Simulation summary

r²SCAN predicts that ScMg<sub>2</sub>ZrAg<sub>2</sub>Au<sub>2</sub> [P-4m2] has a L* (CIELAB colour) of 75, a CIELAB red-green coordinate a* of 1, a CIELAB b* of 8 and a CIE 1976 a,b chroma of 8.

r²SCAN predicts that La<sub>8</sub>PtZn<sub>2</sub> [C2/m] (remark: metallic, and in good metals electrons carry most of the heat) has a K/G of 2.98, a P-wave velocity V<sub>P</sub> of 2.81 km s⁻¹, a sound velocity v<sub>T</sub> (shear mode) of 1.35 km s⁻¹, a mean sound velocity v<sub>m</sub> of 1.52 km s⁻¹, a T<sub>Debye</sub> of 145 K and a theoretical minimum κ<sub>L</sub> of 0.31 W/mK.